First-principles data

CrIr3 (Pm-3m) (+3% uniaxial strain along [111]) was studied in r2SCAN (remark: without LO-TO splitting), where its top zone-centre optical mode equals 203 1/cm.
ordered WTiS3.5Se0.5 (P3m1, #156) (+3% (0001) biaxial strain, out-of-plane dimension fixed) was studied in r²SCAN+D3(BJ) (remark: without LO-TO splitting), where its top zone-centre optical mode equals 415 1/cm.
In the lab, Cu2GeSe3 (Imm2) shows a transverse speed of sound of 2.41 km/s (298 K, ultrasonic). In the lab, Cu2GeSe3 (high-temperature cubic, F-43m) shows a longitudinal speed of sound of 4.02 km/s (polycrystal, ultrasonic). Cu2GeSe3 (Cmc21, #36) was studied in PBEsol, where its GH equals 27.75 GPa, its Hill-averaged Young's modulus equals 73.54 GPa, its energy difference ΔE with respect to the Imm2 phase equals 14.77 meV per atom, its isotropic Poisson ratio (VRH) equals 0.325, its polycrystalline longitudinal sound velocity equals 4.326 km/s and its aggregate shear-wave velocity VS equals 2.203 km/s.
Within HSE06, CuHg2GaSe4 (I-4, #82) is found to have an average electron effective mass of 0.04 m_e.
GaAlWO6 (P-31c, #163) was studied in r²SCAN+D3(BJ), where its average electron effective mass equals 1.17 m_e.
half-Heusler LiZnAs (F-43m, #216) (uniaxial [110] strain of +1%) was studied in WC, where its V/N equals 17.2 Å³ per atom.
SrCdC2N4 (P2/m, #10) was studied in PET-OMAD-S (machine-learned potential), where its energy relative to the composition-weighted average of CdCN2 and SrCN2 in their R-3m forms equals 18.79 meV per atom.
Within HSE06, Co3CuAl4 (P4/mmm, #123) is found to have an elastic constant C33 of 251.9 GPa, an elastic constant C44 of 146.3 GPa, an isotropic Poisson ratio (VRH) of 0.220, a polycrystalline longitudinal sound velocity of 7.354 km/s, an aggregate shear-wave velocity VS of 4.404 km/s and a θD from the mean sound velocity of 641.1 K.
Within PBEsol, AgAlSiO4 (I-4, #82) is found to have a V/N of 13.3 Å³ per atom.
Within PBEsol, Al5NP4 (R3m, #160) is found to have a bulk modulus B of 95 GPa.
AgCuSb (F-43m, #216) ((001) plane strained biaxially by -3%) was studied in HSE06 (remark: doubtful), where its ΔE vs. the undeformed cell equals 7.612 meV per atom.
SmBi2O4Br (P4/mmm) was studied in PBEsol+SOC, where its DOS near EF (about ±0.2 eV) equals 0.802 states/eV per atom, its highest spin moment of any atom equals 4.936 Bohr magnetons and its max. abs. orbital moment on a single atom equals 1.733 Bohr magnetons.
Y2Ti3MnAl4C2 (Fmmm, #69) was studied in PBEsol (remark: not the ground state), where its E_form equals -0.37 eV/atom.
Within r²SCAN+rVV10, CrTiCN (R3m) (at 7.5 GPa) is found to have a V/N of 9.1 Å³ per atom.
ordered Zr1.5Ti0.5PbO2 (Amm2, #38) was studied in r2SCAN, where its calculated VBM–CBM gap equals 0.00 eV.
Within SCAN, CoB (P-6m2, #187) (fixed RuB cell) is found to have a net spin moment of 0.50 μB per atom.
ordered BaZr0.5Ti0.5O3 (Fm-3m, #225) was studied in r2SCAN, where its E_form equals -3.56 eV/atom.
Within PBEsol+DMFT, Ti2VSi2Ge (Cmmm, #65) is found to have a highest long-lived on-site d-electron moment in the paramagnetic (PM) phase of 0.255 Bohr magnetons, an instantaneous d-shell moment (maximum over sites) of 1.843 Bohr magnetons and a quasiparticle mass renormalization of 1.203.
NaGeCl3 (R3c, #161) was studied in HSE06+BSE, where its lowest direct exciton binding energy equals 1.094 eV, its lowest bright exciton energy equals 3.714 eV and its refractive index at λ = 589 nm from the Bethe–Salpeter equation equals 1.943.
Within HSE06, CsRbThBaS4 (P2/m, #10) is found to have a V/N of 33.1 Å³ per atom.
Rh4NiAu (P4/mmm) was studied in MACE-MPA-0 (machine-learned potential), where its softest optical mode frequency at q = 0 (negative if unstable) equals 67.68 1/cm.
Within PBEsol+D3(BJ), ordered Mg0.25Zn0.75Se (Pm, #6) is found to have an aggregate shear-wave velocity VS of 2.031 km/s and a θD from the mean sound velocity of 238.7 K.
Within HSEsol, C15b MgCu4Sn (remark: without LO-TO splitting) is found to have a top zone-centre optical mode of 311 1/cm.
HfTi2Cu2NiAl3 (Amm2, #38) was studied in MACE-MPA-0 (machine-learned potential), where its V/N equals 15.1 Å³ per atom.
Within r2SCAN, MgSc2Ga (P4/mmm, #123) is found to have an E_form of -0.37 eV/atom.
Within LDA, Ti2Pt3 (C2/m, #12) (remark: doubtful: it includes the strain energy of another functional's geometry) is found to have an E_form of -0.93 eV/atom.
Ti3LiAl2 (Cmmm, #65) was studied in PET-OMAD-S (machine-learned potential), where its GH equals 37.64 GPa, its Hill-averaged Young's modulus equals 98.19 GPa, its isotropic Poisson ratio (VRH) equals 0.304, its polycrystalline longitudinal sound velocity equals 6.084 km/s, its aggregate shear-wave velocity VS equals 3.226 km/s and its θD from the mean sound velocity equals 429.1 K.
Ag2Sc2S3Se (C2) (-1% biaxial strain in the (001) plane) was studied in PET-OMAD-S (machine-learned potential), where its ΔE vs. the undeformed cell equals 0.665 meV per atom and its mean biaxial stress (tension positive) equals -0.434 GPa.
Ba4BiAsO8 (Cmmm, #65) was studied in HISS+SOC, where its V/N equals 16.4 Å³ per atom.
Within LDA, LaIr2B2N (I4/mmm, #139) (remark: doubtful: it includes the strain energy of another functional's geometry) is found to have an E_form of -1.08 eV/atom.
ordered AlP0.25As0.75 (Amm2, #38) was studied in PET-OMat-S (machine-learned potential), where its V/N equals 22.8 Å³ per atom.
Within LDA, ordered Cd0.75Zn0.25Se0.5Te0.5 (P3m1, #156) is found to have an E_form of -0.44 eV/atom.